| crystal | space group | case | functional | remark | result |
|---|---|---|---|---|---|
| gaseous SiCl4 | - | at 10 Pa with 100 Pa N₂ as the bath gas | unimolecular rate theory on CCSD(T)//PBE0-D3(BJ) | the same calculation in ωB97M-V missed its lab check on main-group rates | log10 of an upper bound on the summed rates of all one-step unimolecular decomposition channels in s⁻¹ at 100 °C -45.7; log10 of an upper bound on the summed rates of all one-step unimolecular decomposition channels in s⁻¹ at 200 °C -32.7; log10 of an upper bound on the summed rates of all one-step unimolecular decomposition channels in s⁻¹ at 300 °C -24.4; log10 of an upper bound on the summed rates of all one-step unimolecular decomposition channels in s⁻¹ at 400 °C -18.6 |
| AlCpI2 adsorbed on Al/Ir-terminated IrAl(110) | - | - | r2SCAN+rVV10//rev-vdW-DF2 | the same calculation in rev-vdW-DF2 missed its lab check; some starts fell apart, so it may be short-lived | adsorption energy (negative values indicate binding) -4.10 eV; formation energy (reference phases: Al(s), CH₄(g), HI(g), H₂(g)) 0.34 eV |
| AlCl₂/Ni(111) | - | - | rev-vdW-DF2 | some starts fell apart, so it may be short-lived | shortest Al–Ni bond length between adsorbate and surface 2.36 Å; shortest Cl–Ni bond length between adsorbate and surface 2.35 Å; longest Al–Cl bond in the adsorbed species 2.26 Å |
| fluorosilicate glass (SiOF) with 7% F (modelled as Si36F8O68) | - | one N2 molecule, at one cell's bottleneck, in a ring of 8 Si and 8 O atoms, centred 2.42 Å from the nearest atom of the undisturbed glass, closest contact N to O 2.73 Å | r2SCAN on r2SCAN+rVV10 geometries | not checked against measurements; the glass is a bond-switching model | percolation barrier for permeation through the glass, measured from the free gas 0.54 eV; migration energy E_m (deepest site to the peak of the lowest-barrier path across the glass) 0.61 eV |
| alpha-germanium(II) telluride | #160 | interstitial cobalt | r2SCAN+rVV10 with HSE06 band edges | a lower state may be missing; a further charge may be stable; this method missed its lab check | highest stable charge state 1 e; lowest stable charge state q -1 e |
| 2H-MoTe₂:Ta (P63/mmc, 12.5% Mo-site substitution, [Ta] = 1.6×10²¹ cm⁻³) | - | periodically doped bulk layered solid, neutral dopants, cell held at the pristine r2SCAN+rVV10 size and shape, no spin-orbit interaction | LAK on r2SCAN+rVV10 geometries | not checked against measurements; the band is ill-defined at some k-points | band velocity renormalization v/v_undoped at the Fermi surface (corrected for Brillouin-zone folding) 0.95; band-unfolding weight on the Fermi surface 73 %; Ta character of the band at the Fermi surface 10 %; fraction of the band on the replaced host atom prior to doping, at the Fermi surface 10 % |
| gaseous ZnI | - | name: zinc monoiodide | r2SCAN-D4//ωB97X-D3(BJ) | not checked against measurements; probably a little low, as the bonds to iodine come out too short | VEA 1.89 eV; anion vertical electron detachment energy (VEDE) 2.56 eV |
| bare β-Si3N4(0001) | - | reaction GaMe3 → GaMe2* + Me* (dissociative adsorption), 1.50 nm² supercell | r2SCAN+rVV10 | - | zero-point correction to the reaction energy (from the separated reactants to the product) 0.10 eV |
| zb-Al₀.₇₅Sc₀.₂₅N:In with In on 8.33% of cation sites | - | stress-free, Al₃₂Sc₁₂In₄N₄₈ SQS supercell, one configuration | HSE06 on r2SCAN+rVV10 geometries | not checked against measurements | valence-band maximum relative to that of the wurtzite phase, aligned at the anions -0.16 eV; E_CBM − E_CBM(wurtzite), aligned at the anions -0.50 eV |
| hydroxylated m-HfO₂(-111) (2.3 terminal OH and 2.3 μ-OH per nm²) | - | band of the rock of CH2 bonded to C and S (mixed with the rock of CH3 bonded to C; one mode per cell) at the reacting site after the step OH* + EtSH → SEt* + H2O, cell area 1.3 nm² | DFT (PBEsol) | not checked against measurements; the product may have lower forms | I_IR per cell (E ⊥ surface) 2.8 km/mol |
| non-crystalline In–Ga–Zn oxide with [In]:[Ga]:[Zn] = 2:1:3 | - | Zn atom (bonded to 5 O at 1.99 to 2.49 Å), quenched structure 1, no defects | HSE06 on r2SCAN geometries | such values missed their lab check; a learned potential made the glass | nuclear quadrupole coupling constant C_Q of ⁶⁷Zn -20.9 MHz |
| Cl/Si(111) | - | reaction P(SiH3)3(g) + Cl* → P(SiH3)2* + SiH3Cl(g) (exchange with a surface group; the two bonds swap partners) at a surface Si atom, 1.15 nm² supercell | r2SCAN+rVV10 | so low a frequency is only rough | TS imaginary frequency (lower bound) 80 cm-1 |
| fcc aluminium | - | substitutional germanium dopant | RPBE | the same calculation in PBEsol missed its lab check | diagonal component of the isotropic elastic dipole tensor, P_11 = P_22 = P_33 (positive for lattice expansion) 1.2 eV |
| TiSi₂ (titanium disilicide) | #70 | hafnium diffusion by exchange with a vacancy, occupying the Ti lattice site, associated with a missing Ti atom, lattice constants in the order c > b > a | r2SCAN meta-GGA | not checked against measurements; an upper bound; activation energies built on it missed their lab check | activation energy for migration in the [011] direction 4.00 eV; upper bound on the migration barrier for three-dimensional diffusion 4.22 eV; highest saddle-point energy for solute jumps, relative to the most stable solute–vacancy pair 3.88 eV |
| the reaction HCN* → CH* + N* on Al-terminated Al3Ta(110) | - | - | r2SCAN+rVV10//rev-vdW-DF2 | the same calculation in rev-vdW-DF2 missed its lab check | activation barrier relative to the adsorbed reactant 0.65 eV; E_TS − E(gas-phase reactant) -0.73 eV |
| P6₃mc phase of GaN with 2.08% of its nitrogen atoms replaced by oxygen (9.2×10²⁰ cm⁻³) | - | neutral dopants arranged periodically, fixed undoped r2SCAN cell, without spin-orbit interaction | HSE06 on r2SCAN geometries | not checked against measurements | E_F − E_CBM of the pure host at equal electron concentration with a homogeneous compensating background charge 1.187 eV |